{"compound": "Co4B3", "space_group": "C2/c", "method": "DFT-PBEsol", "density [g cm⁻³]": 7.920, "mean nearest-neighbour distance [Å]": 1.946, "cell length a [Å]": 6.239, "b [Å]": 4.847, "length of lattice vector c [Å]": 7.569, "β (conventional cell) [deg]": 100.7}
{"compound": "CdZn5S3Se3", "space_group": "#8", "method": "DFT-PBEsol", "V/N [Å^3/atom]": 21.7}